Computed values

We ran RPBE on r2SCAN geometries on substitutional Au on the W site in amorphous W₃₆Si₁₄N₅₀ (site average) (remark: not checked against measurements; a learned potential made the glass; only 2 sites gave a value; sites were chosen for an easy hop of the host's atom) and found that its Em into a neighbouring V_W is 0.90 eV.
When substitutional Ag on the W site in amorphous W₃₉Si₂₃N₃₈ (site average) is calculated with r²SCAN (remark: not checked against measurements; a learned potential made the glass; sites were chosen for an easy hop of the host's atom), the Em into a neighbouring V_W is 1.18 eV.
We ran PBEsol on r2SCAN geometries on substitutional B on the W site in amorphous Ta₄₀W₃₅Si₂₅ (site average) (remark: not checked against measurements; a learned potential made the glass; some hops don't start from their lowest state; only 2 sites gave a value; sites were chosen for an easy hop of the host's atom) and found that its Em into a neighbouring V_W is 0.99 eV.
We ran RPBE on r2SCAN geometries on substitutional Si on the W site in amorphous W₆₄B₂₀N₁₆ (site average) (remark: not checked against measurements; a learned potential made the glass; sites were chosen for an easy hop of the host's atom) and found that its Em into a neighbouring V_W is 0.26 eV.
We ran RPBE on r2SCAN geometries on Zn on W's site in amorphous WSi2 (mean over sites) (remark: not checked against measurements; a learned potential made the glass; sites were chosen for an easy hop of the host's atom) and found that its Em into a neighbouring V_W is 0.59 eV.